WV₂ (P3̄m1) / PBEsol+DMFT / theoretical band gap 0.00 eV
Co₂ZrBSi (I4mm), substitutional Al on the B site, on 1 of 5 sublattice sites / r²SCAN+SOC / density of states within about 0.4 eV of the Fermi level 0.475 states/eV per atom
Ni₆Pd₂N, (111)-cut slab, thickness: approx. 8 Å, indexing: ordered cell, substitution: Cu for outermost Ni / rVV10 / density of states within about 0.2 eV of the Fermi level 1.026 states/eV per atom / spin polarisation near the Fermi level -21.39 % / largest spin moment on one atom 0.221 μB
MoSi2-type AlAu₂ (I4/mmm), substitutional Li on the Al site, on 1 of 9 sublattice sites / DFT (r2SCAN) / density of states within about 0.4 eV of the Fermi level 0.228 states/eV per atom
MgZn2Se3 (I-4m2), neutral Mg vacancy, 30-atom cell, from the pure elements / MACE-MPA-0 (machine-learned potential) / defect formation energy 3.44 eV
Ti4Ir2Co (R-3m), (0001) surface, 13.8 Å film / DFT-PBEsol / surface energy 1.57 J/m²
CdBeO₂(110) surface (I4̄2d), t_film = 6.5 Å / optB86b-vdW / electron affinity 4.23 eV
K₄Si₂As₃P (Cm) / PBEsol+D3(BJ) / mean electron mass 0.77 electron masses
NiPd₆Co₂ (Fmmm) / PBEsol+DMFT / theoretical band gap 0.00 eV
Ag₂CaSe₂ (P3̄m1) / r²SCAN+D4 (remark: doubtful: it includes the strain energy of another functional's geometry) / energy of formation -0.99 eV per atom
AlCrSe₃ (P2₁/m) / r²SCAN+rVV10 / hole mass (harmonic mean over directions) 0.739 m_e / largest spin moment on one atom 3.045 μB
Cu₂Pd₃Mg, (101̄0)-cut slab, t_film ≈ 7 Å, surface ∥ parent {211}_cubic, outermost Cu → Au / DFT-PBEsol / work function 5.03 eV
RbMgBi (P4/nmm), (100) surface, 12.4 Å film / WC / theoretical smallest direct gap 0.375 eV
BiScSr₂O₆ (P2₁/c) / DFT-PBEsol (remark: doubtful) / hole mass (harmonic mean over directions) 1.446 m_e
Al₄CuRu (I4/mmm), neutral Al-on-Ru antisite, supercell size: 24 atoms / vdW-DF-cx / density of states within about 0.4 eV of the Fermi level 0.396 states/eV per atom
RhMo₂V₃(101) surface (P4/mmm), t_film = 11.5 Å / DFT (r2SCAN) / work function 3.64 eV
GaB₄P₄Sb (I4̄), neutral missing P atom, supercell size: 30 atoms / B3LYP (remark: doubtful: the moment doesn't fit the electron count, so bands are partly filled on this k-mesh) / theoretical widest gap near the Fermi level 0.664 eV / theoretical gap between filled and empty levels 0.000 eV / net spin moment of the cell 0.750 μB / largest spin moment on one atom 0.268 μB
BiAlLa₆ (P4/mmm), neutral missing Bi atom, supercell size: 32 atoms / MS-B86bl / density of states within about 0.4 eV of the Fermi level 1.269 states/eV per atom
TlLa₂NaTe₄ (P2/m), neutral interstitial Cu atom, supercell size: 32 atoms / DFT (r2SCAN) / largest shift of a host atom 0.406 Å
MoCr4Pt (F-43m), Mn substituting for Cr, 1 in 16 / hybrid DFT (HSE06) (remark: doubtful: the cell isn't fully relaxed) / substitution energy 0.51 eV
AuPtRhTi(100) surface (I4̄m2), t_film = 11.9 Å / DFT-PBEsol / density of states within about 0.2 eV of the Fermi level 0.705 states/eV per atom
perovskite YTiO3 (Pnma), Ru substituting for Ti, 1 in 8 / HSE12s (remark: doubtful) / theoretical widest gap near the Fermi level 1.383 eV [experimental value: undoped YTiO3 (Pnma): band gap 1.0 eV (Mott gap, approximate)]
Sn₃Pt₂ (P6₃/mmc), substitutional Ag on the Sn site (10-fold site), x_Ag = 5.56% / DFT (r2SCAN) / density of states within about 0.4 eV of the Fermi level 0.310 states/eV per atom
Au₂Ti(101) surface (I4/mmm), t_film = 6.3 Å / PBEsol+DMFT / largest lasting moment of a d shell in the paramagnet 0.678 μB / largest instantaneous moment of a d shell 1.740 μB / mass enhancement of the quasiparticles 1.555